Computed values

Calculations on a Nb$_{2}$CS MAX phase(10$\bar{1}$0) slab (terminated by S (out of Nb$_{2}$S) over 2 Nb (out of Nb$_{2}$S) and 2 C) with r2SCAN yield an E$_{surf}$ of 1.52 J m-2. With r2SCAN+rVV10, we obtain for a CaIn$_{2}$As$_{2}$(10$\bar{1}$4) slab [R$\bar{3}$m, rhombohedral] (terminated by In over As) an E$_{surf}$ of 0.62 J m-2. Calculations on the (001) surface of InMoO4 [P21/c] (ending in O over O and Mo) with r2SCAN+U yield an E$_{surf}$ of 0.92 J m-2. Calculations on the (001) surface of alpha-MoSi2 [I4/mmm] (ending in Si over Mo) with r2SCAN yield an E$_{surf}$ of 2.46 J m-2. With r2SCAN+rVV10, we obtain for a PbSn$_{3}$Te$_{4}$(110) slab [Cmmm, orthorhombic] (terminated by half a layer of PbSn over 2 Te) an E$_{surf}$ of 0.43 J m-2. With r2SCAN, we obtain for the (101) surface of CaRu2As2 [I4/mmm] (ending in half a plane of Ca over Ru) an E$_{surf}$ of 1.60 J m-2. With r2SCAN, we obtain for a La$_{2}$Sc$_{2}$O$_{5}$(110) slab [Imma, orthorhombic] (terminated by half a layer of ScO over LaO) an E$_{surf}$ of 1.21 J m-2. With r2SCAN, we obtain for the (10-10) surface of YNiP [P63/mmc] (ending in half a plane of Y over NiP) an E$_{surf}$ of 1.98 J m-2. Calculations on a LaPdAl$_{2}$(010) slab [Cmcm, orthorhombic] (terminated by La over 2 Al) with r2SCAN yield an E$_{surf}$ of 1.03 J m-2. With r2SCAN, we obtain for a CsTbP$_{4}$O$_{12}$(001) slab [P2$_{1}$, monoclinic] (terminated by O (out of 3 O) over P, 2 O (out of 3 O) and CsO) an E$_{surf}$ of 0.28 J m-2. With r2SCAN, we obtain for a LaRh$_{3}$B(111) slab [Pm$\bar{3}$m, cubic] (terminated by half a layer of B over LaRh$_{3}$) an E$_{surf}$ of 1.86 J m-2. With r2SCAN, we obtain for a La$_{2}$Rh$_{3}$Sn$_{5}$(110) slab [Ibam, orthorhombic] (terminated by half a layer of Rh over Sn) an E$_{surf}$ of 1.15 J m-2. With r2SCAN, we obtain for an AgCuIn$_{2}$S$_{4}$(102) slab [I$\bar{4}$2m, tetragonal] (terminated by S over AgCuIn$_{2}$S$_{2}$) an E$_{surf}$ of 0.48 J m-2. With r2SCAN, we obtain for a Na$_{3}$POS$_{3}$(110) slab [Cmc2$_{1}$, orthorhombic] (terminated by NaS over NaS and PO) an E$_{surf}$ of 0.29 J m-2. With r2SCAN, we obtain for an AlVMoO$_{7}$(010) slab [Pnma, orthorhombic] (terminated by half a layer of O over half a layer of O, AlVMoO$_{3}$, 2 O, 2 O and AlVMoO$_{3}$) an E$_{surf}$ of 0.79 J m-2. Calculations on an Ag$_{3}$VO$_{4}$(31$\bar{2}$) slab [C2/c, monoclinic] (terminated by O over 2 O) with r2SCAN yield an E$_{surf}$ of 0.45 J m-2. With r2SCAN, we obtain for the (111) surface of ZnIr2S4 [Fd-3m] (ending in half a plane of Ir over Zn) an E$_{surf}$ of 1.18 J m-2. Calculations on a K$_{2}$PtTe$_{2}$(001) slab [Immm, orthorhombic] (terminated by K over PtTe$_{2}$) with r2SCAN+rVV10 yield an E$_{surf}$ of 0.50 J m-2. With r2SCAN, we obtain for a GeO$_{2}$(010) slab [Pna2$_{1}$, orthorhombic] (terminated by O over Ge, O and O) an E$_{surf}$ of 1.66 J m-2. With r2SCAN, we obtain for a FeNi$_{8}$(110) slab [I4/mmm, tetragonal] (terminated by 3 Ni over FeNi$_{2}$) an E$_{surf}$ of 2.59 J m-2. With r2SCAN+U, we obtain for a NiCrO$_{4}$(110) slab [Cmcm, orthorhombic] (terminated by O over Cr and 2 O) an E$_{surf}$ of 0.87 J m-2. With r2SCAN, we obtain for a MgV$_{2}$O$_{6}$(110) slab [C2/c, monoclinic] (terminated by O (out of VO) over V (out of VO) and O) an E$_{surf}$ of 0.40 J m-2. Calculations on a Pt$_{3}$Al(110) slab [Pm$\bar{3}$m, cubic] (terminated by half a layer of PtAl over 2 Pt) with r2SCAN yield an E$_{surf}$ of 2.00 J m-2. Calculations on a MnSO$_{4}$(110) slab [Cmcm, orthorhombic] (terminated by half a layer of Mn over O) with r2SCAN+U yield an E$_{surf}$ of 0.75 J m-2. With r2SCAN, we obtain for a LaZn$_{2}$Al(010) slab [Cmcm, orthorhombic] (terminated by La over 2 Zn) an E$_{surf}$ of 1.11 J m-2. Calculations on a (10$\bar{1}$)-oriented surface of phase Egg (AlSiO$_{3}$(OH)) (terminated by O over H) with r2SCAN yield an E$_{surf}$ of 0.99 J m-2. With r2SCAN, we obtain for a face-centered cubic Au(110) slab (terminated by Au over Au) an E$_{surf}$ of 1.09 J m-2. Experiment gives Au (fcc, Fm-3m) a mean surface energy of 1.4 J/m². With r2SCAN, we obtain for a half-Heusler TiNiSn(110) slab (terminated by TiNiSn over TiNiSn) an E$_{surf}$ of 2.03 J m-2. Calculations on a BaZrN$_{2}$(001) slab [P4/nmm, tetragonal] (terminated by Ba over N) with r2SCAN yield an E$_{surf}$ of 0.60 J m-2. Calculations on the (101) surface of Sc3RuSi3 [Pnma] (ending in Ru over ScSi) with r2SCAN yield an E$_{surf}$ of 1.63 J m-2. With r2SCAN, we obtain for the (001) surface of SmRhZn [Pnma] (ending in Sm over Rh) an E$_{surf}$ of 1.41 J m-2. With r2SCAN, we obtain for a Fe$_{5}$Ga$_{3}$(221) slab [Cmmm, orthorhombic] (terminated by Fe$_{5}$Ga$_{3}$ over Fe$_{5}$Ga$_{3}$) an E$_{surf}$ of 1.52 J m-2.